According to HSE06 hybrid DFT, CaGa2SiP3N [Cm, No. 8] has a computed electronic band gap of 1.19 eV. According to r2SCAN meta-GGA, MgCd2BeSe4 [Pm] has a computed electronic band gap of 1.87 eV. According to DFT (PBEsol), Ba2Au [R-3m, No. 166] (in the unit cell of Ba2Pt) has a computed electronic band gap of 0.00 eV. According to r2SCAN+D4, AlPS4 [I-4, No. 82] (ε_biax = -3% in the (001) plane, all other strains zero) has a computed electronic band gap of 2.52 eV.